DFT results

DFT (r2SCAN) run on cubic GaAs in #216, magnesium on the gallium sublattice at the As-core 90° Shockley partial dislocation, Burgers vector 1/6⟨112⟩, line along ⟨110⟩, glide plane (111), core structure: glide set, with the double-period reconstruction, one defect per 16.0 Å of line finished: distance from Mg to its nearest atom (at the core, charge -1) = 2.56 Å, Löwdin charge of Mg (at the core, charge -1) = 1.43 e, distance of its best site from the core's centre (charge -1) = 0.8 Å, excess Voronoi volume of its best site in the clean core (charge -1) = 3.0 %
r2SCAN ΔSCF on r2SCAN+rVV10 geometries run on bare a-InGaZnO4, Cl atom (bonded to Si; Cl-Si 2.08 Å) of intact adsorbed SiCl4, coverage 0.86 per nm² (remark: not checked against measurements; one small patch, and a learned potential made the glass; at best metastable, as a reacted form is lower) finished: core-level Cl 2p3/2 binding-energy shift (relative to Cl bonded to Si in gaseous SiCl4) = -1.99 eV, initial-state part of the Cl 2p3/2 shift (relative to Cl bonded to Si in gaseous SiCl4) = -0.79 eV, final-state (screening) part of the Cl 2p3/2 shift (relative to Cl bonded to Si in gaseous SiCl4) = -1.20 eV
rev-vdW-DF2 run on CH3 adsorbed on bare TiN(100), coverage 0.86 per nm², intact (remark: the same calculation in r2SCAN+rVV10 missed its lab check) finished: adsorption energy (negative if bound) = -1.83 eV
DFT (r2SCAN) run on non-crystalline In2O3, In atom (bonded to 5 O; to 4 O without the defect; 2.64 Å from the defect) at interstitial H (charge -1; as a hydroxyl; nearest metals In at 2.6 Å, In at 2.7 Å, In at 2.8 Å, In at 2.8 Å and In at 3.1 Å) (remark: such values missed their lab check, which had only other elements; a learned potential made the glass; it may ionize in a larger cell; metals trap two of the electrons, and in HSE06 such forms are almost never as stable as charge +1; includes a lasting rearrangement of the glass; the sign means little, as η is near 1) finished: quadrupole coupling C_Q of ¹¹⁵In = 186 MHz, field-gradient asymmetry η = 0.91
PBE0-D3(BJ)/SMD//B3LYP-D4 run on silicon–oxygen bond hydrolysis by H2O(l) in hydrogen silsesquioxane modeled as the SiH2(OSiH3)–OSiH3 cluster, 3 further explicit waters, in pure water, associative path (remark: this method missed its lab check; the change with temperature is unreliable) finished: log10 of the Eyring rate per bond in s⁻¹ (80 °C, in pure water) = 1.2, log10 of the Eyring rate per bond in s⁻¹ (160 °C, in pure water) = 1.8
DFT (r2SCAN) run on beta-Ga2O3 in C2/m, Si on Ga's site next to interstitial O, charge -1, on the Ga site with 4 O at 1.84 to 1.87 Å finished: Bader charge of Ga (one atom 3.8 Å from the defect's centre) = 1.91 e, Bader charge of O (one atom 4.1 Å from the defect's centre) = -1.30 e, Bader charge of O (one atom 4.7 Å from the defect's centre) = -1.30 e, Bader charge of Ga (one atom 4.7 Å from the defect's centre) = 2.00 e
PBE0-D3(BJ) run on gas-phase reaction IrCp(CO)(OH2) → IrCp(CO) + H2O (remark: not checked against measurements; a ground state's spin is unsure) finished: bond dissociation enthalpy at 298 K = 75.4 kJ/mol, reaction entropy at 298 K and 1 bar = 153 J/(mol K)
B2GP-PLYP-D3(BJ)//ωB97X-D3(BJ) run on gas-phase dissociative ionization e⁻ + AcOnBu → CH3CH2CH2CHOC(O)CH3⁺ + H + 2 e⁻, parent molecule: butyl acetate (remark: this method's mean absolute error is over its lab check's limit) finished: thermochemical threshold energy at 0 K = 10.51 eV